DFT results

With HSE06 + transition-state theory with r²SCAN prefactors, we obtain for interstitial H in a non-crystalline In-Ga-Zn mixed oxide (In:Ga:Zn = 1:4:1 by moles of metal) (174-atom sample no. 2) (remark: a learned potential made the glass; the activation energy is too high, to judge by measurements) a log10 of the defect's diffusivity in cm²/s (charge +1, at 100 °C) of -19.7, a log10 of the defect's diffusivity in cm²/s (charge +1, at 200 °C) of -15.9, a log10 of the defect's diffusivity in cm²/s (charge +1, at 300 °C) of -13.4 and a log10 of the defect's diffusivity in cm²/s (charge +1, at 400 °C) of -11.7. Calculations on a bare monoclinic-phase ZrO2 (001) substrate with PBEsol ΔSCF on r²SCAN+rVV10 geometries (remark: its lab check passed, but had no case like this; the surface is metastable, as it has a lower form) yield a core-level O 1s binding energy (interior line, about 5 Å deep, from the vacuum level, calibrated to one measured line) of 535.82 eV. With DD-PBE0 on HSE06 geometries, we obtain for a Li atom occupying an In lattice site (Li_In) in bixbyite diindium trioxide (charge -1, spin 1/2, on the In site with 6 O at a mean 2.19 Å, about C1 symmetry, nucleus: O with 3 In at 2.17 to 2.28 Å, with the most spin) (remark: this charge is never the stable one) an isotropic ¹⁷O hyperfine coupling a of -47.4 MHz, an axial ¹⁷O hyperfine coupling b (A∥ = a + 2b) of -127 MHz, a quadrupole coupling eQVzz/h of ¹⁷O of -13.1 MHz and a net spin on the atom (in its Voronoi cell) of 0.852 electrons. Calculations on an isolated neutral Te–Ba atom pair (lowest electronic state found) with scalar-relativistic r²SCAN yield an energy of the next electron configuration found above the lowest (1.1 Å apart) of 0.55 eV, an energy of the next electron configuration found above the lowest (1.2 Å apart) of 0.64 eV, an energy of the next electron configuration found above the lowest (1.3 Å apart) of 0.60 eV, an energy of the next electron configuration found above the lowest (1.4 Å apart) of 0.24 eV, an energy of the next electron configuration found above the lowest (1.5 Å apart) of 0.28 eV and an energy of the next electron configuration found above the lowest (1.6 Å apart) of 0.71 eV. Calculations on an O atom (bonded to H and C, and to Al of the surface) of intact adsorbed iPrOH on amorphous Al2O3 with 7.2 F per nm² (coverage 0.90 per nm²) with r²SCAN ΔSCF on r²SCAN+rVV10 geometries (remark: not checked against measurements; one small patch, and a learned potential made the glass; the surface is metastable, as it has a lower form) yield a core-level O 1s binding-energy shift (relative to O bonded to H and C in gaseous iPrOH) of 2.28 eV, an initial-state part of the O 1s shift (relative to O bonded to H and C in gaseous iPrOH) of 3.40 eV and a final-state (screening) part of the O 1s shift (relative to O bonded to H and C in gaseous iPrOH) of -1.12 eV. Calculations on methoxo(methyl)bis(methylcyclopentadienyl)hafnium adsorbed on a full inhibitor layer of (dimethylamino)trimethylsilane (bound by SiMe3(NMe2) + H* → SiC3H9* + C2H7N; 2.5 per nm²), less one molecule per cell, on non-crystalline HfO2 with 6.7 surface OH groups per square nanometer (1.19 nm² cell) with transition-state theory on r²SCAN+rVV10 (remark: not checked against measurements; one patch of a glass that a learned potential made; with estimated vibrations) yield a Arrhenius activation energy of molecular desorption (250 °C) of 1.01 eV, a log10 of the prefactor of molecular desorption in s⁻¹ (250 °C) of 18.8, a log10 of the rate constant of molecular desorption in s⁻¹ (150 °C) of 6.6, a log10 of the rate constant of molecular desorption in s⁻¹ (250 °C) of 9.0 and a log10 of the rate constant of molecular desorption in s⁻¹ (350 °C) of 10.5. With B2GP-PLYP-D3(BJ)//ωB97X-D3(BJ), we obtain for gaseous TiMe3 (name: trimethyltitanium) (remark: not checked against measurements; a ground state's spin is unsure) an adiabatic electron affinity of 0.45 eV and an anion vertical detachment energy of 0.74 eV. Calculations on a Zn atom (bonded to 4 O at 1.91 to 2.12 Å) in a-GaZnO (Ga:Zn = 1:2) (defect-free, quenched sample 2) with LAK on r²SCAN geometries (remark: such values missed their lab check; a learned potential made the glass) yield a quadrupole coupling C_Q of ⁶⁷Zn of 30.1 MHz.